First-principles data

Calculations on a (11-20)-oriented surface of In2NP (space group P3m1, #156) (3.9-Å-thick slab) with DFT-PBE yield an ionization potential (IP) of 5.33 eV.